DFT results

1. Pb2HfTaO6 (space group P4/mmm): PET-OMAD-S (machine-learned potential) mean atomic volume 13.5 A^3/atom
2. BaSc2TiO6 (space group Imm2): r²SCAN (remark: doubtful: it includes the strain energy of another functional's geometry) formation energy from the elements -3.47 eV/atom
3. Cs3RbPt2Cl12 (space group P-4m2), sheared by +2.25% between the [001] and [100] axes: GGA-PBE (remark: doubtful) electron band mass 1.00 m_e
4. SrPd2Sb2 (space group P4/nmm), in the LaPd2Sb2 lattice: r²SCAN average distance from each atom to its closest neighbor 2.806 Å, mean bond length between the Sr site and its 18 nearest neighbours 3.578 Å